DFT results

Q: What does harmonic transition-state theory on r2SCAN+rVV10//rev-vdW-DF2 give for Ti(N(CH3)2)2Cl2* + AlI3* → Ti(N(CH3)2)2Cl* + AlClI3* on the Al-terminated Al3Ti(110) surface (remark: the same calculation in rev-vdW-DF2 missed its lab check on barriers; may include the slab's own magnetism; the program warned about an electronic state; only an estimate, as no saddle converged; further bonds break past the saddle)?
A: The base-10 logarithm of the per-site forward rate constant in s⁻¹ at 200 °C and unit coverages is -1.8, the base-10 logarithm of the per-site forward rate constant in s⁻¹ at 300 °C and unit coverages is 0.9 and the base-10 logarithm of the per-site forward rate constant in s⁻¹ at 400 °C and unit coverages is 2.8.

Q: What does harmonic transition-state theory on optB88-vdW//rev-vdW-DF2 give for the reaction CCCC* → 2 C2* on Ni-terminated δ-Ni2Si(100) (axes b < a < c) (remark: the same calculation in rev-vdW-DF2 missed its lab check on barriers)?
A: The log10 k_f(200 °C) in s⁻¹ is 0.8, the log10 k_f(300 °C) in s⁻¹ is 2.8, the log10 k_f(400 °C) in s⁻¹ is 4.2 and the log10 of the reverse rate constant in s⁻¹ at 300 °C, per site at unit coverages is 2.3.

Q: What does harmonic transition-state theory on optB88-vdW//rev-vdW-DF2 give for cyclo[CH2CH2CH2CHCH]* ⟶ cyclo[CH2CH2CHCHCH]* + H* on Mo5Si3(110) with Si termination (remark: the same calculation in rev-vdW-DF2 missed its lab check on barriers)?
A: The log10 k_f(200 °C) in s⁻¹ is 3.8, the log10 k_f(300 °C) in s⁻¹ is 5.4, the log10 k_f(400 °C) in s⁻¹ is 6.5, the log10 of the reverse rate constant in s⁻¹ at 300 °C, per site at unit coverages is 7.7 and the reactive sticking coefficient at 300 °C (log10) is -0.2.

Q: What does harmonic transition-state theory on optB88-vdW//rev-vdW-DF2 give for the reaction AlCl* + H* → Al* + HCl* on Al-terminated θ-CuAl2(001) (remark: the same calculation in rev-vdW-DF2 missed its lab check on barriers; only an estimate, as no saddle converged)?
A: The base-10 logarithm of the per-site forward rate constant in s⁻¹ at 200 °C and unit coverages is -0.4, the base-10 logarithm of the per-site forward rate constant in s⁻¹ at 300 °C and unit coverages is 2.2, the base-10 logarithm of the per-site forward rate constant in s⁻¹ at 400 °C and unit coverages is 4.0 and the log10 of the reverse rate constant in s⁻¹ at 300 °C, per site at unit coverages is 13.1.

Task: estimate the harmonic transition-state theory on optB88-vdW//rev-vdW-DF2 result for the reaction AlH(CH3)2I* → AlH(CH3)2* + I* on Al-terminated Al3Ta(110) (remark: the same calculation in rev-vdW-DF2 missed its lab check on barriers; the barrier may be too low, as DFT didn't follow the whole path).
Answer: log10 k_f(200 °C) in s⁻¹ 5.7, log10 k_f(300 °C) in s⁻¹ 6.7, log10 k_f(400 °C) in s⁻¹ 7.5 and log10 of the reverse rate constant in s⁻¹ at 300 °C, per site at unit coverages 5.6

Task: estimate the harmonic transition-state theory on RPBE//rev-vdW-DF2 result for the dissociation of Mo(NH)(OH)* into Mo(OH)* and NH* on Mo/N-terminated β-Mo2N(001).
Answer: log10 k_f(200 °C) in s⁻¹ 0.4, log10 k_f(300 °C) in s⁻¹ 2.9, log10 k_f(400 °C) in s⁻¹ 4.6 and log10 of the reverse rate constant in s⁻¹ at 300 °C, per site at unit coverages 7.1

Task: estimate the harmonic transition-state theory on optB88-vdW//rev-vdW-DF2 result for CHCHCHCH(ads) → CHCHCHC(ads) + H(ads) on Si-terminated C54-phase TiSi2(111) (remark: the same calculation in rev-vdW-DF2 missed its lab check on barriers).
Answer: log10 k_f(200 °C) in s⁻¹ 2.4, log10 k_f(300 °C) in s⁻¹ 4.3 and log10 k_f(400 °C) in s⁻¹ 5.6

Task: estimate the harmonic transition-state theory on rev-vdW-DF2 result for ZnF_ads + H_ads → Zn_ads + HF_ads on the (110) surface of molybdenum (remark: this method missed its lab check on barriers; probably too high; only an estimate, as no saddle converged).
Answer: base-10 logarithm of the per-site forward rate constant in s⁻¹ at 200 °C and unit coverages -2.4, base-10 logarithm of the per-site forward rate constant in s⁻¹ at 300 °C and unit coverages 0.8, base-10 logarithm of the per-site forward rate constant in s⁻¹ at 400 °C and unit coverages 3.1 and log10 of the reverse rate constant in s⁻¹ at 300 °C, per site at unit coverages 12.0

Task: estimate the harmonic transition-state theory on optB88-vdW//rev-vdW-DF2 result for the reaction Hf(N(CH3)2)4* → Hf(CH3NCH2)(N(CH3)2)3* + H* on Hf/N-terminated HfN(100) (remark: the same calculation in rev-vdW-DF2 missed its lab check on barriers; the program warned about an electronic state; the barrier may be too low, as DFT didn't follow the whole path).
Answer: log10 k_f(200 °C) in s⁻¹ 9.3, log10 k_f(300 °C) in s⁻¹ 9.8, log10 k_f(400 °C) in s⁻¹ 10.2, log10 of the reverse rate constant in s⁻¹ at 300 °C, per site at unit coverages 1.9 and reactive sticking coefficient at 300 °C (log10) 0.0

Q: What does harmonic transition-state theory on optB88-vdW//rev-vdW-DF2 give for the decomposition of adsorbed SiI3N(C(CH3)(NCH3))(CH3) to adsorbed N,N'-dimethylacetamidinate and adsorbed SiI3 over the Ni/Si-terminated (111) surface of NiSi (Me-amd: N,N'-dimethylacetamidinate) (remark: the same calculation in rev-vdW-DF2 missed its lab check on barriers; a lower, chelated state may have been missed; a lower path, on which other bonds change too, may exist; only an estimate, as no saddle converged)?
A: The log10 k_f(200 °C) in s⁻¹ is 4.3, the log10 k_f(300 °C) in s⁻¹ is 5.8 and the log10 k_f(400 °C) in s⁻¹ is 6.8.

Task: estimate the harmonic transition-state theory on optB88-vdW//rev-vdW-DF2 result for the reaction Ni(iPr-amd)2* → Ni(CH3CH(CH3)NC(CH3)NC(CH3)CH3)(iPr-amd)* + H* on Al/Ni-terminated NiAl(110) (iPr-amd: N,N'-diisopropylacetamidinate) (remark: the same calculation in rev-vdW-DF2 missed its lab check on barriers).
Answer: log10 k_f(200 °C) in s⁻¹ 2.6, log10 k_f(300 °C) in s⁻¹ 4.5, log10 k_f(400 °C) in s⁻¹ 5.9, log10 of the reverse rate constant in s⁻¹ at 300 °C, per site at unit coverages -0.2 and reactive sticking coefficient at 300 °C (log10) 0.0

Q: What does harmonic transition-state theory on rev-vdW-DF2 give for BH_ads → B_ads + H_ads on the (111) surface of iridium (remark: this method missed its lab check on barriers)?
A: The log10 k_f(200 °C) in s⁻¹ is 9.1, the log10 k_f(300 °C) in s⁻¹ is 9.8, the log10 k_f(400 °C) in s⁻¹ is 10.3 and the log10 of the reverse rate constant in s⁻¹ at 300 °C, per site at unit coverages is 11.6.

Q: What does harmonic transition-state theory on optB88-vdW//rev-vdW-DF2 give for the elementary step Ru(CH3)Cl(CO)3* + * → RuCl(CO)3* + CH3* on Ru(0001) (remark: the same calculation in rev-vdW-DF2 missed its lab check on barriers; no saddle, as the path falls straight to the products)?
A: The log10 k_f(200 °C) in s⁻¹ is 9.7, the log10 k_f(300 °C) in s⁻¹ is 10.1, the log10 k_f(400 °C) in s⁻¹ is 10.5 and the log10 of the reverse rate constant in s⁻¹ at 300 °C, per site at unit coverages is 4.3.

Task: estimate the harmonic transition-state theory on r2SCAN+rVV10//rev-vdW-DF2 result for the dissociation of adsorbed CH3C(CH)O into adsorbed CH3CCH and O on the Al/Rh-terminated RhAl(110) surface (remark: the same calculation in rev-vdW-DF2 missed its lab check on barriers).
Answer: log10 k_f(200 °C) in s⁻¹ 3.9, log10 k_f(300 °C) in s⁻¹ 5.5, log10 k_f(400 °C) in s⁻¹ 6.6 and log10 of the reverse rate constant in s⁻¹ at 300 °C, per site at unit coverages -0.6

Task: estimate the harmonic transition-state theory on r2SCAN+rVV10//rev-vdW-DF2 result for the dissociation of adsorbed Al(CH3)Cl into adsorbed Al(CH3) and Cl on the Al/Sc-terminated Al3Sc(111) surface (remark: the same calculation in rev-vdW-DF2 missed its lab check on barriers).
Answer: log10 k_f(200 °C) in s⁻¹ 10.9, log10 k_f(300 °C) in s⁻¹ 11.2, log10 k_f(400 °C) in s⁻¹ 11.5 and log10 of the reverse rate constant in s⁻¹ at 300 °C, per site at unit coverages 10.8

Task: estimate the harmonic transition-state theory on RPBE//rev-vdW-DF2 result for the reaction CpH* → (Cp)* + H* on Si-terminated tetragonal MoSi2(112).
Answer: log10 k_f(200 °C) in s⁻¹ 3.5, log10 k_f(300 °C) in s⁻¹ 5.3, log10 k_f(400 °C) in s⁻¹ 6.6 and reactive sticking coefficient at 300 °C (log10) -6.3